First-principles data

Crystal & Symmetry & System & Theory & Remark & Result \\
\hline
diamond cubic silicon & - & substitutional Ag (AgSi), charge -2, spin 1/2, about C1 symmetry, nucleus: Ag with 4 Si at 2.40 to 2.44 Å, part of the defect, 2.44 Å from the atom with the most spin & r2SCAN on HSE06 geometries & - & N↑ − N↓ in the atom's Voronoi cell 0.160 electrons \\
gas-phase reaction RuBr3 + NH3 → RuBr2(NH2) + HBr & - & - & transition-state theory on CCSD(T)//PBE0-D3(BJ) & not checked against measurements; the program warned about an electronic state; the products need a change of spin; the barrier from the reactants' complex may be much higher & log10 of the pseudo-first-order rate constant in s⁻¹ at 100 Pa of co-reactant and 200 °C -1.2; log10 of the pseudo-first-order rate constant in s⁻¹ at 100 Pa of co-reactant and 300 °C -0.4; log10 of the pseudo-first-order rate constant in s⁻¹ at 100 Pa of co-reactant and 400 °C 0.2 \\
monoclinic HfO2 & P21/c & Se on O's site, charge +2, on the O site with 3 Hf at 2.04 to 2.14 Å, atom: O with 1 Se at 1.92 Å and 3 Hf at 2.13 to 2.25 Å, 1.9 Å from the defect & HSE06 ΔSCF on r2SCAN geometries & such values missed their lab check & ΔE$_B$(O 1s) relative to the same site in the perfect lattice 1.66 eV; O 1s core-level shift with respect to the site-averaged pristine bulk value 1.40 eV \\
amorphous In-Ga-Zn-O (In:Ga:Zn = 4:1:1) & - & O vacancy holding one H (charge 0; as H on metal; the missing O was bonded to 2 In, 1 Ga and 1 Zn; nearest metals Zn at 1.9 Å, In at 1.9 Å, Zn at 2.7 Å, In at 2.7 Å and In at 3.5 Å) & HSE06 on r2SCAN geometries & not checked against measurements; a learned potential made the glass; it may ionize in a larger cell; this form is never the stable one in HSE06 & overall ESR hyperfine broadening from In, Ga and H nuclei (standard deviation σ) 177.9 mT; RMS field spread σ$_B$ of the whole In, Ga and H EPR hyperfine pattern about its center of gravity (largest single-nucleus contribution excluded) 11.5 mT; unpaired-spin participation ratio relative to the cell size (about 170 atoms) 0.049 \\
O$_2$_i molecule in a-In-Ga-Zn-O at an In:Ga:Zn atomic ratio of 3:1:1 & - & - & HISS & a learned potential made the glass; not checked against measurements, and a related check on crystals missed & SD of ε(0/-2) over sites next to voids 0.22 eV; SD of ε(0/-1) over sites next to voids 0.34 eV; SD of ε(-1/-2) over sites next to voids 0.23 eV \\
F atom loss from gas-phase CF$_3$OCF=CF$_2$ to form CF$_2$OCFCF$_2$ & - & parent molecule: perfluoro(methyl vinyl ether) & r2SCAN-D4//ωB97X-D3(BJ) & not checked against measurements & bond dissociation energy (BDE) at 0 K 5.30 eV \\
MoO(C$_6$H$_6$)(ads) → Mo(C$_6$H$_6$)(ads) + O(ads) on Mo(110) at an O precoverage of 10.7 nm⁻² & - & A = 1.12 nm² & RPBE//rev-vdW-DF2 & the layer rearranges into a higher form than its reference, and a lower one may exist; the layer has a lower arrangement that the search missed; the barrier may be far too high, as the path may not begin at the reactant's lowest pose; only an estimate, as no saddle converged & E$_{TS}$ − E$_{IS}$, with the adsorbed reactant as initial state 1.79 eV \\
nickel monoaluminide (NiAl) & Pm$\bar{3}$m & H diffusing interstitially, at the top of the highest barrier on the 3D diffusion pathway, 1 Ni and 2 Al neighboring H & DFT-r2SCAN & - & lower local-mode energy ħω_⊥ of hydrogen transverse to the path (frozen host) 192 meV; higher H vibrational frequency ħω normal to the jump path in a rigid host lattice 205 meV \\
an isolated pair of neutral He and Sb atoms & - & lowest electronic state found, relative to the separate atoms & scalar-relativistic LDA & not checked against measurements & V(r = 0.8 Å) 56.54 eV; V(r = 0.9 Å) 35.67 eV; V(r = 1 Å) 22.61 eV; V(r = 1.1 Å) 14.47 eV; V(r = 1.2 Å) 9.400 eV; V(r = 1.3 Å) 6.244 eV \\
clean tungsten (110) surface & - & H2O adsorbed on a full inhibitor layer of methoxytrimethylsilane (bound by SiMe3(OMe) → SiC4H11O* + ½ H2; 2.7 per nm²), supercell area of 1.48 nm² & r2SCAN+rVV10 & some of the layer's molecules broke further as it was packed & Δμ$_z$ of the cell on adsorption, with z along the outward normal and positive meaning positive end outward 0.05 e Å; ΔΦ$_{ads}$ -0.07 eV; adsorption-energy ZPE correction 0.08 eV; adsorption entropy from harmonic vibrational frequencies at 250 °C and 1 bar -146 J/(mol K) \\
pair of neutral Ni and Hg atoms in vacuum & - & lowest-energy electronic solution found, head-on encounter, energy as E$_{CM}$ & scalar-relativistic Hartree-Fock & not checked against measurements & distance of closest approach at 3000 eV 0.4859 angstrom \\
Ca-doped tetragonal (P42/nmc) ZrO$_2$ with Ca on 3.12% of cation sites and compensating vacancies on 1.56% of O sites & - & -2% biaxial strain relative to the polar phase's (111) plane, lowest-energy orientation for this phase, one Zr$_{31}$CaO$_{63}$ SQS cell & r2SCAN+rVV10 & - & effective CN of Ca 6.8; average length of bonds to Ca 2.315 angstrom; effective CN of Zr 6.7; average length of bonds to Zr 2.149 angstrom; effective CN of O 3.4; average length of bonds to O 2.152 angstrom \\
an O vacancy in amorphous In-Zn oxide (In:Zn = 1:3) & - & 153-atom sample no. 5 & HSE06 + transition-state theory with r2SCAN prefactors & a learned potential made the glass; not checked against measurements & log₁₀ D$_q$ (cm² s⁻¹), q = +2, at 100 °C -16.1; log₁₀ D$_q$ (cm² s⁻¹), q = +2, at 200 °C -12.8; log₁₀ D$_q$ (cm² s⁻¹), q = +2, at 300 °C -10.6; log₁₀ D$_q$ (cm² s⁻¹), q = +2, at 400 °C -9.1 \\
dissociation of Ta(NH$_2$)Cl* into Ta(NH$_2$)* and Cl* on N-terminated ε-TaN(10$\bar{1}$1) & - & - & harmonic transition-state theory on RPBE//rev-vdW-DF2 & - & log10(k$_1$/s⁻¹), forward step, T = 200 °C 4.2; log10(k$_1$/s⁻¹), forward step, T = 300 °C 5.7; log10(k$_1$/s⁻¹), forward step, T = 400 °C 6.7; base-10 logarithm of the per-site reverse rate constant in s⁻¹ at 300 °C and unit coverages 9.9 \\
aqueous Ge(OH)F$_2$-OGe(OH)$_3$ + OH⁻ reaction (Ge–O cleavage, GeO$_2$ cluster model) & - & plus 3 explicit H2O, etchant conc. 1 M, proceeding associatively & r2SCAN-D4/SMD//B3LYP-D4 & this method missed its lab check; the change with temperature is unreliable & log10 of the Eyring rate constant per bond (s⁻¹) at 80 °C and 1 M etchant 5.7 \\
amorphous InGaZnO4 (cooled at 270 K/ps) & - & O atom (bonded to 3 Ga at 1.87 to 1.89 Å), defect-free, quenched sample 5 & LAK on r2SCAN geometries & such values missed their lab check; a learned potential made the glass & ¹⁷O quadrupolar coupling constant C_Q 4.77 MHz \\
the gas-phase dissociation BBr3(NCMe)⁺ → BBr2(NCMe) + Br⁺ & - & NCMe: acetonitrile & ωB97M-V//ωB97X-D3(BJ) & not checked against measurements & D(0 K) 5.80 eV \\
clean (001) face of TiSi$_2$ in the C54 structure & - & surface Ti atom (bonded to 8 Si, and to 2 N of the adsorbate; 1.8 Å below the adsorbate-free surface's top heavy atom) beside intact adsorbed N2, coverage 0.64 × 10¹⁴ cm⁻² & r2SCAN+rVV10 & the thin slab distorts; the surface is metastable, as it has a lower form; a bond of the surface opens & Ti-Si bond length (min) 2.72 angstrom; largest bonded Ti–Si distance 2.91 angstrom; closest Ti–N contact distance to the adsorbate 2.25 angstrom; max. Ti-N bond length (substrate-adsorbate) 2.27 angstrom \\
Si$_3$Ge in the P-4m2 structure with 4.17% In occupancy of the Si sublattice (1.5×10²¹ cm⁻³) & - & ordered alloy, periodic array of neutral dopants, site beside 2 Si and 2 Ge, at the undoped r2SCAN lattice, site symmetry mm2, no spin-orbit coupling & HSE06 on r2SCAN geometries & not checked against measurements; another form is close in energy, and other methods may prefer it & penetration of the Fermi level into the valence band of the impurity-free host with as many holes in a uniform negative background 0.434 eV \\
fluorite calcium fluoride & - & migration of the Cu$_{Ca}$–V$_{Ca}$ pair, path: the lowest for long-range travel, charge -2 & DFT-HSE06 & a rival form or path lies close; the supercell may bias an open shell's anisotropy; not checked against measurements & strain derivative of the migration barrier for biaxial strain in the (001) plane (tensile positive), minimum over orientations -160 meV/%; highest slope of migration energy vs. tensile biaxial strain in the (001) plane among hop orientations -19 meV/%; smallest signed change in migration barrier per unit tensile strain over all orientations, uniaxial stress along [110] -101 meV/%; highest change in migration barrier per unit tensile strain over all orientations, uniaxial stress along [110] 54 meV/% \\
chlorine-passivated germanium (001) surface with 2×1 periodicity & - & reaction GeH4(g) + Cl* → H* + GeH3Cl(g) (exchange with a surface group; the two bonds swap partners) at a surface Sn atom next to Ge, surface supercell of 2.56 nm² & ωB97M-V//r2SCAN+rVV10 with a CCSD(T) cluster correction & not checked against measurements & activation energy with respect to the adsorbed reactant 1.49 eV; ΔE$_{TS}$ with reactants at infinite separation as reference 1.27 eV; backward barrier from the adsorbed products 1.45 eV; overall energy barrier including desorption (largest rise from any state to a later one) 1.49 eV \\
amorphous In-Ga-Zn oxide (In:Ga:Zn = 2:1:2) & - & In atom (bonded to 5 O; 3.54 Å from the defect) at an O vacancy holding two H (charge +2; as one H on metal and a hydroxyl; the missing O was bonded to 1 In, 1 Ga and 2 Zn; nearest metals Zn at 1.8 Å, Zn at 2.0 Å, Ga at 2.2 Å, In at 2.9 Å and Zn at 3.3 Å) & DFT-r2SCAN & not checked against measurements; a learned potential made the glass; without the cell's charged background, about 0.2 eV higher per unit of positive charge; with the core hole its sign may differ & initial-state indium 1s core-electron binding energy minus its mean value in the film without defects 0.34 eV; initial-state contribution to the In 1s binding energy shift, referenced to the same atom with no defect present 0.14 eV \\
the reaction Cu(CH3CH(CH3)NC(CH3)NC(CH3)CH3)* → Cu* + CH3CH(CH3)NC(CH3)NC(CH3)CH3* on Cu(111) & - & - & r2SCAN+rVV10//rev-vdW-DF2 & this method puts whole depositions too far uphill & ΔE$_{rxn}$ (species adsorbed separately) 0.73 eV \\
methylated amorphous SiO2 (a model of SiOCH), with 2.8 Si-CH3 and 1.4 OH per nm², carrying the product of O-H* + Ru(EtCp)2 → O-Ru(EtCp)* + EtCpH & - & reaction Ru(EtCp)* + H2 → RuH(EtCp)* + H* (with that H on an atom that held the fragment), supercell area 1.45 nm², p$_{gas}$ = 10 Pa & transition-state theory on r2SCAN+rVV10 & not checked against measurements; one patch of a glass that a learned potential made; the precursor's own reaction is doubtful; the product can fall back, so it assumes a further step that takes 1 s; the slab may have a lower form & log₁₀ of the net reaction rate per surface site (s⁻¹) at 150 °C, side reactions ignored -16.0; log₁₀ of the net reaction rate per surface site (s⁻¹) at 250 °C, side reactions ignored -14.9; log₁₀ of the net reaction rate per surface site (s⁻¹) at 350 °C, side reactions ignored -14.2; log₁₀ of the net reaction rate per surface site (s⁻¹) at 450 °C, side reactions ignored -13.6 \\